First-principles data

Compound, Symmetry, Case, Functional, Remark, Result
clean AlN(11-20), -, "reaction Zn (adatom) + Al (top layer) → Zn (top layer) + Al (adatom) (an adatom's exchange into the top layer), 1.07 nm² cell", ωB97M-V//r2SCAN+rVV10, not checked against measurements, activation energy barrier (E_a) 2.83 eV; barrier for the back reaction out of an intermediate 0.32 eV
clean (100) surface of TiN, -, "reaction MoO2Cl2 → MoO2Cl* + Cl* at a full inhibitor layer of pyridine (bound by pyridine → C5H4N* + ½ H2; 4.5 per nm²), 1.78 nm² slab cell, gas phase at 10 Pa", transition-state theory on r2SCAN+rVV10, "not checked against measurements; from a constrained structure, not a true saddle; the top may be a constrained point on the way into the layer; with estimated vibrations", log10 of the rate constant of the reverse reaction in s⁻¹ at 400 °C 3.6
"vacancy-compensated Gd-doped Pca2₁ Hf0.5Zr0.5O2, Gd on 6.25% of cation sites and vacancies on 1.56% of O sites", -, "(001)-oriented film at +3% epitaxial strain, biaxial, one Hf15Zr15Gd2O63 special quasirandom structure, uniform switching through the Pbcm phase, oxygen ions passing through the cation planes", r2SCAN+rVV10, not checked against measurements, "polarization switching barrier 154.7 meV per formula unit; energy of the switched state referenced to the as-built state, dopants staying on the same sites 6.2 meV per formula unit; spontaneous polarization P_s (half the switched charge along c) 71.7 μC/cm²"
Ga2O3, C2/m, "β-gallia-type structure, axes b < c < a, β = 104°, in hydrostatic tension", DFT (r2SCAN), past the first instability in r2SCAN, volumetric strain at 4% mean normal strain 12.5 %; volumetric strain at 4.5% mean normal strain 14.1 %; volumetric strain at 4.8% mean normal strain 14.9 %
amorphous In-Ga oxide (In:Ga = 1:1), -, "Ga atom (bonded to 5 O at 1.89 to 2.12 Å), defect-free, quenched sample 2", r2SCAN with semicore states, such values missed their lab check; a learned potential made the glass, nuclear quadrupole coupling constant C_Q of ⁷¹Ga -16.0 MHz
B-O5Ta2, -, point defect Cr_i, r2SCAN with HSE06 band edges, a lower state may be missing; a further charge may be stable, lowest value of q among the stable charge states 0.00 e
splitting of Rh(C2H5)(CO)2* into Rh(CO)2* + C2H5* on the mixed aluminum/rhodium-terminated RhAl(110) surface, -, -, RPBE//rev-vdW-DF2, this method puts whole depositions too far uphill, reaction energy for separately adsorbed reactants and products -0.21 eV
isolated system of one neutral silver atom and one neutral tellurium atom, -, "lowest electronic state found, relative to the separated-atom limit", scalar-relativistic PBE0, not checked against measurements, pair potential V(r) at r = 0.8 Å 682.6 eV; pair potential V(r) at r = 0.9 Å 433.5 eV; pair potential V(r) at r = 1 Å 278.2 eV; pair potential V(r) at r = 1.1 Å 177.5 eV; pair potential V(r) at r = 1.2 Å 113.0 eV; pair potential V(r) at r = 1.3 Å 72.31 eV
a-InGaZnO4 obtained at a quenching rate of 270 K ps⁻¹, -, "O atom (bonded to 1 In and 2 Ga; 3.48 Å from the defect) at an O vacancy (charge +2; the missing O was bonded to 3 In; nearest metals In at 2.3 Å, In at 2.5 Å, In at 2.7 Å, In at 3.2 Å and Ga at 3.5 Å)", HSE06 on r2SCAN geometries, such values missed their lab check; a learned potential made the glass, C_Q(¹⁷O) 5.22 MHz
gaseous FeI2(CO)3⁺, -, "doublet, rearranged, cation of: tricarbonyldiiodoiron", ωB97X-D3(BJ), a ground state's spin is unsure; lacks the spin-orbit correction, Hirshfeld partial charge on iron 0.10 e; least positive iodine partial atomic charge (Hirshfeld) 0.15 e; most positive iodine Hirshfeld atomic charge 0.16 e; spin population (Hirshfeld) of the iron atom 1.87; lowest Hirshfeld spin population on a single I atom -0.49; maximum Hirshfeld atomic spin population for I -0.43
C3H11N2⁺ = C3H10N2 + H⁺ in aqueous solution, -, "ligand, in any protonation state: 1,3-diaminopropane", LC-ωPBE-D3(BJ)/SMD//B3LYP-D4 with no outer waters and a literature proton hydration energy, the same calculation in ωB97M-V/SMD missed its lab check; the method's mean absolute error on like measurements is 3.8 log units, negative base-10 logarithm of the acid dissociation constant at 25 °C 12.6
SiCl adsorbed on Rh(111) already carrying 7.9 CO adsorbates per square nanometre, -, supercell area of 1.01 nm², rev-vdW-DF2, this method missed its lab check on clean surfaces, "formation energy (gas-phase references: SiH4, HCl, H2) -2.41 eV; coverage-induced change in adsorption energy from the clean surface (positive if weaker) 0.46 eV"
zinc-blende InP, F-43m, "interstitial P, charge +2, spin 1/2, about C3v symmetry, nucleus: P with 3 P at 2.34 Å and 3 In at 2.91 Å, part of the defect and with the most spin", r2SCAN on HSE06 geometries, this charge is never the stable one, atomic spin population (Voronoi partitioning) 0.480 electrons
S substituting for Co at the coincidence interface of B20 CoSi(001) with Ta-terminated WC-type TaN(0001), -, "1 solute per 1.54 nm², 8:21 surface unit cell match, twist angle 0°, TaN strain -0.5% and -1.5%", DFT (r2SCAN), "this method missed its lab check; an idealized interface, with no sites tried inside the TaN; the host has moments that may be an artifact; the interface was relaxed in a higher electronic state; a lower, rearranged form on a fracture surface isn't counted; the conductor would break within itself first", "effect of solute on work of separation, per solute atom, Rice-Wang (positive = cohesion-enhancing, negative = embrittling), TaN-side fracture surface carrying the solute -4.62 eV; solute effect on work of separation, ΔW_sep per unit area, solute on the TaN cleavage surface -0.48 J/m2"
amorphous In-Ga-Zn oxide (In:Ga:Zn = 10:1:1), -, "O atom (neighbours In at 2.01 Å (which has 6 O), In at 2.05 Å (6 O), In at 2.22 Å (5 O)), defect-free, quenched sample 4, 1 eV broadening, energy scale calibrated to ZnO's measured peak", r2SCAN with half a core hole, such values missed their lab check; a learned potential made the glass, O K-edge absorption threshold (taken at a cross-section of 0.25 Mb) 531.17 eV; centroid energy of the O K-edge absorption spectrum between 528 and 548 eV 538.34 eV; O K-edge XAS peak position (1st of 3 peaks) 533.8 eV; energy of the 2nd of 3 maxima in the oxygen K-edge X-ray absorption spectrum 536.5 eV; oxygen K-edge NEXAFS peak position (3rd peak out of 3) 541.0 eV
"3C-SiC:As (F-43m, 1.56% of C sites, [As] = 7.6×10²⁰ cm⁻³)", -, "periodic dopants in charge state q = 0, undoped lattice parameters from r2SCAN, w/o SOC", HSE06 on r2SCAN geometries, this method missed its lab check, optical mass m_opt of the unperturbed host bands filled to the same electron concentration 0.335 m₀; unscreened plasma energy of the undoped host in the rigid-band approximation at the same electron concentration 1.76 eV
"(010)-oriented 180° domain boundary in polar orthorhombic Hf0.964Y0.018Nb0.018O2, space group Pca2_1", -, "inverted tetragonal order, polar layers lined up across the wall, wall region of Pbca type, single disorder realization, 168 sites", r2SCAN on r2SCAN+rVV10 geometries, not checked against measurements, areal energy density of the domain wall -19 mJ/m²
GaN, P63mc, "Zr solute atom at an Ga lattice site near the I1 SF on (0001), defect charge of +1", PBEsol on r2SCAN geometries, not checked against measurements, "dopant segregation energy at the site closest to the fault plane, taken from the side of the polar fault with the lower dopant energy, negative values meaning segregation is favored 0.040 eV; dopant segregation energy at the most favorable site near the fault, taken from the side of the polar fault with the lower dopant energy, negative values meaning segregation is favored 0.009 eV"
monoclinic HfO2, -, "point defect F_i, M_tot = 2 μ_B at q = +1, M_tot = 1 μ_B at q = 0, metastable state at q = 0", hybrid DFT (HSE06), the same atoms are lower as another defect, mass-weighted lattice relaxation ΔQ between the +1 and 0 charge states 3.58 amu^½ Å; maximum ionic displacement between the +1 and 0 charge states 0.39 Å
gas-phase formation of TiHI3 and SiHCl2I from TiI4 and SiH2Cl2 via ligand exchange, -, -, r2SCAN-D4//ωB97X-D3(BJ), not checked against measurements, singlet TS enthalpy relative to isolated reactants (T = 298 K) 107.5 kJ mol⁻¹
a Ga dangling bond (backed by three N) near the interface of Si3N4 on the polar faces of Al0.25Ga0.75N, -, "0.6 Å into the Al0.25Ga0.75N from interface 1, the metal face, (0001), of Al0.25Ga0.75N against Si3N4, total charge 0, reaction: among the atoms of Ga• + HF, a step that breaks Al-H and N-H and forms H-H", LC-ωPBE + transition-state theory with a kT/h prefactor, "one path at one site in one model; a more direct path may be much lower; a carrier stays in the bands, so the reacting atoms have another charge; not checked against measurements", "common logarithm of the forward rate coefficient in s⁻¹, with zero-point correction, at 125 °C 1.3; common logarithm of the forward rate coefficient in s⁻¹, with zero-point correction, at 400 °C 6.3"
rutile TiO2 with 2 Al for Ti and 1 O vacancy in 12 formula units, -, "lowest arrangement found, stress-free", HSE06 on r2SCAN+rVV10 geometries, not checked against measurements, energy relative to 0.833 rutile TiO2 + 0.083 corundum Al2O3 132.2 meV per formula unit
Mo, Im-3m, "atomic C adsorbate on the (110)-oriented surface, C adsorbed at the step and coordinated to 2 Mo in the edge row and 2 Mo in the terrace, on unreconstructed stepped (5 4 -1) with 11.5 Å terraces and steps parallel to [1-11], one C every 8.1 Å along the step", DFT-PBEsol, -, z − z(unrelaxed step edge) 0.19 Å; Δx from the unrelaxed step edge (+x towards the lower terrace) -1.19 Å; shortest C-Mo interatomic distance 1.96 Å
Si, -, "(N_Si + V_Si) complex, charge 0, spin 1/2, about Cs symmetry, nucleus: Si with 4 Si at 2.35 to 2.37 Å, 3.82 Å from the atom with the most spin, mean of 2 alike", hybrid DFT (HSE06), -, atomic spin population (Voronoi partitioning) 0.036 electrons; l = 0 projected spin population in the atom's PAW sphere 0.003 electrons; p contribution to the site's PAW-sphere spin magnetisation 0.013 electrons; atomic d spin population ρ_d (PAW sphere) 0.001 electrons
cleavage of the Si–O bond by H2SO4 in water for the Si(OSiH3)(OH)2-OSiH3 cluster model of SiO2, -, "microsolvated by 3 additional H2O, c(preassociated etchant) = 1 mol/L, competing associative path, not the lowest path found", PBE0-D3(BJ)/SMD//B3LYP-D4, this method missed its lab check, activation free energy at 25 °C (largest rise from the reactants or any earlier minimum) 86.8 kJ mol⁻¹
the gas-phase reaction CH3N(CH3)CCH → CH3NCCH + CH3, -, -, ωB97M(2)//PBE0-D3(BJ), -, enthalpy change for the reaction at 298 K 289.9 kJ mol⁻¹
Ti2N, P42/mnm, "Ag migration by the vacancy mechanism, on Ti's site, paired with a vacancy of Ti", RPBE on r2SCAN geometries, not checked against measurements; the host rearranges differently round the pair and the lone vacancy, "vacancy–solute binding energy, positive for attraction 0.80 eV"
atomic I on Co(0001), -, -, optB88-vdW//rev-vdW-DF2, the same calculation in rev-vdW-DF2 missed its lab check, "ΔE_ads (negative for stable adsorption) -3.20 eV; formation energy (reference species: HI(g), H2(g)) -2.12 eV"
amorphous SiO2 network, -, "one Cl2 molecule, at the top of the barrier for crossing a ring of 9 Si and 9 O at one periodic cell's bottleneck, centred 2.46 Å from the nearest atom of the undisturbed structure, closest gas–glass contact Cl–O 2.85 Å", r2SCAN+rVV10, a learned potential made the glass, maximum guest harmonic frequency in the frozen-host approximation 550 1/cm; 2nd highest harmonic frequency of the guest (host atoms fixed) 190 1/cm; 3rd highest harmonic normal-mode frequency of the gas species with the glass network fixed 150 1/cm; 4th largest harmonic wavenumber of the guest species with the host immobilized 80 1/cm; 5th largest harmonic wavenumber of the guest species with the host immobilized 50 1/cm
gas-phase reaction TaCl5 + HF → TaFCl4 + HCl, -, -, r2SCAN-D4//PBE0-D3(BJ), -, ΔH(298 K) of reaction -36.2 kJ mol⁻¹
gaseous SiEt(NMe2), -, name: (dimethylamido)(ethyl)silicon, ωB97M-V without VV10//ωB97X-D3(BJ), not checked against measurements, mean static electronic polarisability 14.2 Å3
substitutional In at the Si site 3.0 Å below the Co/Si-terminated CoSi(100) surface, -, -, BEEF-vdW on rescaled rev-vdW-DF2 geometries, the same calculation in rev-vdW-DF2 missed its lab check on pure metals; the clean slab may be magnetic, "E_subst for In replacing Si, with μ(In) = E(InH3, gas) − (3/2)E(H2, gas) and μ(Si) = E(solid Si) per atom 0.68 eV"